Calculated properties

orthorhombic gallium arsenate (GaAsO4) (Cmmm) by r²SCAN => mh* (harmonic average over directions) 1.339 m_e
Cs2ZnCl2Br2 (I4/mmm) by HSE (remark: doubtful) => mh* (harmonic average over directions) 2.774 m_e
tetragonal K3In2Cl5 (I4/mmm) by r²SCAN => mh* (harmonic average over directions) 0.505 m_e
Al4N3P (Cm) by PBEsol+D3(BJ) (remark: doubtful: the gap is so narrow that the bands may be inverted) => mh* (harmonic average over directions) 0.384 m_e
orthorhombic Rb4AuBr3 (Cmmm) by r²SCAN+D4 (remark: doubtful) => mh* (harmonic average over directions) 3.610 m_e
monoclinic Ba3Ca3Se5S (Cm) by HSE => mh* (harmonic average over directions) 0.492 m_e, enthalpy of mixing ΔH_mix from the R-3m end members BaCaS2 and BaCaSe2 3.870 meV atom⁻¹
tetragonal TlInSeBr6 (I-4) by GGA-PBEsol (remark: doubtful: two programs disagree under PBEsol) => mh* (harmonic average over directions) 1.203 m_e
Mg3BN3 (P4/mmm) by LDA (remark: doubtful: the gap is so narrow that the bands may be inverted) => mh* (harmonic average over directions) 0.749 m_e
Ca3GeO5 (P-43m) by TM => mh* (harmonic average over directions) 2.212 m_e
BaTeF6 (Fm-3m) by r²SCAN => mh* (harmonic average over directions) 1.058 m_e
monoclinic Ba4RhAsBrCl (P2/m) by r²SCAN (remark: doubtful) => mh* (harmonic average over directions) 1.277 m_e
monoclinic Li2ZnBrCl3 (Cm) by vdW-DF-cx (remark: doubtful) => mh* (harmonic average over directions) 2.048 m_e
orthorhombic CsLi2Sb (Pmmn) by rMS-RPBEl (remark: doubtful: the cell isn't fully relaxed) => mh* (harmonic average over directions) 0.394 m_e
monoclinic Rb2HOCl (P2_1/m) by LDA (remark: doubtful) => mh* (harmonic average over directions) 8.383 m_e
orthorhombic AlB4N3P2 (Imm2) by GGA-PBEsol => mh* (harmonic average over directions) 0.396 m_e, modulus of rigidity (Hill average) 121.3 GPa, polycrystalline Young's modulus (Hill) 303.7 GPa, Poisson's ratio (Voigt–Reuss–Hill average) 0.252, longitudinal sound velocity vl (polycrystalline) 10.80 km/s
tetragonal Cs2N3I (P4/mbm) by GGA-PBEsol (remark: doubtful) => mh* (harmonic average over directions) 1.464 m_e
trigonal H2Sb2ZrO6 (P-3m1) by rVV10 (remark: doubtful: it relaxed to a cell whose proportions differ from the given one's by over 8%) => mh* (harmonic average over directions) 2.374 m_e
orthorhombic ordered Ta0.5Nb0.5N (Pmm2) by GGA-PBEsol (remark: doubtful) => mh* (harmonic average over directions) 0.174 m_e
tetragonal LiY2AuO2Te2 (P-4m2) by revTPSS => mh* (harmonic average over directions) 0.424 m_e
orthorhombic InAl3P2SbAs (Amm2) by r²SCAN+SOC (remark: doubtful: the gap is so narrow that the bands may be inverted) => mh* (harmonic average over directions) 0.219 m_e
tetragonal MgAg2SiSe4 (I-42m) by TM (remark: doubtful) => mh* (harmonic average over directions) 0.823 m_e
BaInAs (P3m1) by LDA => mh* (harmonic average over directions) 0.212 m_e
rhombohedral Na2B2ZrO6 (R-3m) by GGA-PBEsol => mh* (harmonic average over directions) 1.718 m_e
tetragonal CaCu2SiS4 (I-42m) by GGA-PBEsol => mh* (harmonic average over directions) 0.749 m_e, modulus of rigidity (Hill average) 16.13 GPa, polycrystalline Young's modulus (Hill) 44.91 GPa, second-order elastic constant C11 113.6 GPa, second-order elastic constant C12 79.34 GPa